Computed values

amorphous Ga-Zn-O with Ga:Zn = 1:2, O atom (bonded to 1 Ga and 3 Zn at 1.85 to 2.06 Å), pristine structure from quench run 2 by r2SCAN with semicore states (remark: such values missed their lab check; a learned potential made the glass) → oxygen-17 quadrupolar coupling C_Q -3.74 MHz
amorphous In-Ga-O with In:Ga = 2:1, O atom (bonded to 3 In and 1 Ga; 3.11 Å from the defect) at an O vacancy holding two H (charge 0; as two H on metals; the missing O was bonded to 4 In; nearest metals In at 2.1 Å, In at 2.2 Å, In at 2.6 Å, In at 2.6 Å and In at 3.5 Å) by LAK on r2SCAN geometries (remark: such values missed their lab check; a learned potential made the glass; the sign means little, as η is near 1) → oxygen-17 quadrupolar coupling C_Q -2.41 MHz
InGaZnO₄ in a low-density amorphous state at 4.75 g/cm³, O atom (bonded to 2 Ga and 1 Zn at 1.83 to 2.03 Å), pristine structure from quench run 2 by LAK on r2SCAN geometries (remark: such values missed their lab check; a learned potential made the glass) → oxygen-17 quadrupolar coupling C_Q 4.96 MHz
amorphous mixed oxide of indium, gallium and zinc in the atomic proportions 1:2:1, O atom (bonded to 1 In, 1 Ga and 1 Zn at 1.81 to 2.08 Å), pristine structure from quench run 1 by r2SCAN with semicore states (remark: such values missed their lab check; a learned potential made the glass) → oxygen-17 quadrupolar coupling C_Q 4.97 MHz
amorphous In-Ga-Zn oxide (In:Ga:Zn = 5:1:3), O atom (bonded to 3 In and 2 Zn; 3.04 Å from the defect) at interstitial H (charge +1; as a hydroxyl; nearest metals In at 2.5 Å, In at 2.6 Å, In at 2.7 Å, In at 2.7 Å and In at 3.0 Å) by r2SCAN (remark: such values missed their lab check; a learned potential made the glass) → oxygen-17 quadrupolar coupling C_Q 1.37 MHz, quadrupole asymmetry parameter η 0.64
amorphous mixed oxide of indium, gallium and zinc in the atomic proportions 2:3:1, O atom (bonded to 2 Ga and 1 Zn; 3.05 Å from the defect) at an O vacancy (charge 0; the missing O was bonded to 1 In and 2 Ga; nearest metals In at 1.4 Å, Ga at 2.0 Å, Ga at 2.5 Å, Zn at 3.5 Å and Ga at 3.5 Å) by LAK on r2SCAN geometries (remark: such values missed their lab check; a learned potential made the glass) → oxygen-17 quadrupolar coupling C_Q 4.96 MHz
amorphous mixed oxide of indium, gallium and zinc in the atomic proportions 2:1:1, O atom (bonded to 2 In and 1 Ga; 3.11 Å from the defect) at interstitial H (charge +1; as a hydroxyl; nearest metals In at 2.5 Å, Ga at 2.7 Å, In at 2.7 Å, In at 2.8 Å and In at 3.1 Å) by LAK on r2SCAN geometries (remark: such values missed their lab check; a learned potential made the glass) → oxygen-17 quadrupolar coupling C_Q 3.85 MHz
amorphous mixed oxide of indium, gallium and zinc in the atomic proportions 1:1:2, O atom (bonded to 1 In and 3 Zn at 1.94 to 2.08 Å), pristine structure from quench run 4 by LAK on r2SCAN geometries (remark: such values missed their lab check; a learned potential made the glass) → oxygen-17 quadrupolar coupling C_Q -2.14 MHz
amorphous Ga-Zn oxide (Ga:Zn = 1:1), O atom (bonded to 1 Ga and 2 Zn; 3.42 Å from the defect) at an O vacancy (charge 0; the missing O was bonded to 1 Ga and 3 Zn; nearest metals Ga at 1.6 Å, Zn at 1.8 Å, Zn at 2.5 Å, Zn at 2.7 Å and Ga at 3.6 Å) by r2SCAN (remark: such values missed their lab check; a learned potential made the glass; the sign means little, as η is near 1) → oxygen-17 quadrupolar coupling C_Q -3.50 MHz, quadrupole asymmetry parameter η 0.94
amorphous mixed oxide of indium, gallium and zinc in the atomic proportions 4:1:1, O atom (neighbours In at 2.11 Å (which has 5 O), In at 2.12 Å (5 O), In at 2.13 Å (6 O), Zn at 2.15 Å (4 O); 2.58 Å from the defect) at an O vacancy holding one H (charge +1; as H on metal; the missing O was bonded to 3 In and 1 Zn; nearest metals Zn at 1.9 Å, In at 2.1 Å, In at 2.2 Å, In at 2.4 Å and In at 3.6 Å) by LAK on r2SCAN geometries (remark: such values missed their lab check; a learned potential made the glass) → oxygen-17 quadrupolar coupling C_Q 2.85 MHz, quadrupole asymmetry parameter η 0.59
amorphous In-Ga-Zn oxide (In:Ga:Zn = 3:1:1), O atom (neighbours In at 2.08 Å (which has 6 O), In at 2.17 Å (5 O), In at 2.18 Å (4 O); 2.82 Å from the defect) at an O vacancy (charge 0; the missing O was bonded to 3 In; nearest metals In at 1.9 Å, In at 1.9 Å, In at 2.0 Å, Ga at 3.5 Å and In at 3.8 Å) by LAK on r2SCAN geometries (remark: such values missed their lab check; a learned potential made the glass) → oxygen-17 quadrupolar coupling C_Q 4.95 MHz, quadrupole asymmetry parameter η 0.66
amorphous In-Ga-O with In:Ga = 1:1, O atom (bonded to 2 In and 2 Ga at 1.83 to 2.58 Å), pristine structure from quench run 2 by r2SCAN (remark: such values missed their lab check; a learned potential made the glass) → oxygen-17 quadrupolar coupling C_Q 3.82 MHz, quadrupole asymmetry parameter η 0.28
amorphous In-Zn-O with In:Zn = 1:1, O atom (bonded to 2 In and 2 Zn; to 3 In and 2 Zn without the defect; 3.20 Å from the defect) at an O vacancy holding one H (charge +1; as H on metal; the missing O was bonded to 4 In; nearest metals In at 2.1 Å, In at 2.2 Å, In at 2.8 Å, Zn at 3.2 Å and In at 3.2 Å) by r2SCAN (remark: such values missed their lab check; a learned potential made the glass; includes a lasting rearrangement of the glass) → oxygen-17 quadrupolar coupling C_Q 4.80 MHz, quadrupole asymmetry parameter η 0.56
amorphous Ga-Zn-O with Ga:Zn = 1:5, O atom (bonded to 1 Ga and 2 Zn at 1.85 to 1.98 Å), pristine structure from quench run 1 by r2SCAN (remark: such values missed their lab check; a learned potential made the glass) → oxygen-17 quadrupolar coupling C_Q 4.69 MHz, quadrupole asymmetry parameter η 0.14
amorphous In-Zn-O with In:Zn = 1:3, O atom (bonded to 4 Zn; 3.72 Å from the defect) at an O vacancy holding two H (charge 0; as two H on metals; the missing O was bonded to 2 In and 2 Zn; nearest metals Zn at 1.9 Å, Zn at 2.3 Å, In at 2.4 Å, In at 2.6 Å and Zn at 2.7 Å) by r2SCAN (remark: such values missed their lab check; a learned potential made the glass; includes a lasting rearrangement of the glass) → oxygen-17 quadrupolar coupling C_Q -0.47 MHz, quadrupole asymmetry parameter η 0.77
amorphous In-Ga-Zn oxide (In:Ga:Zn = 10:1:1), O atom (bonded to 3 In and 1 Ga; 3.49 Å from the defect) at an O vacancy holding one H (charge -1; as H on metal; the missing O was bonded to 4 In; nearest metals In at 2.2 Å, In at 2.4 Å, In at 2.5 Å, In at 2.6 Å and In at 2.6 Å) by HSE06 on r2SCAN geometries (remark: such values missed their lab check; a learned potential made the glass; it may ionize in a larger cell; metals trap two of the electrons, and in HSE06 such forms are almost never as stable as charge +1; the sign means little, as η is near 1) → oxygen-17 quadrupolar coupling C_Q 2.36 MHz